Computed values

| formula | case | functional | remark | result |
|---|---|---|---|---|
| pristine Ru(0001) | one impact of a neutral 25 eV F atom, impacting along the normal, in-plane distances 0.77 Å from the uppermost Ru and 1.30 Å from an Ru 2.0 Å below the top, at 0 K | r2SCAN molecular dynamics | one trajectory, not a mean | max. F depth relative to the highest host atom (positive below, negative above) -0.79 Å; closest-approach distance r_min of the projectile to any ruthenium atom 1.27 Å; peak recoil kinetic energy of any single Ru atom in the slab 7.63 eV |
| pristine (100) facet of TiN | one impact of a neutral 25 eV F atom, incident along the normal, aimed at a point 0.1 Å from the highest Ti atom, on a line that passes 0.10 Å from Ti 0.2 Å below the top and 0.10 Å from N 2.2 Å below the top, slab at 0 K | r2SCAN molecular dynamics | one trajectory, not a mean | max. F depth relative to the highest host atom (positive below, negative above) -0.89 Å; closest-approach distance r_min of the projectile to any nitrogen atom 2.24 Å; closest-approach distance r_min of the projectile to any titanium atom 1.10 Å; peak recoil kinetic energy of any single Ti atom in the slab 17.32 eV; peak recoil kinetic energy of any single N atom in the slab 3.18 eV |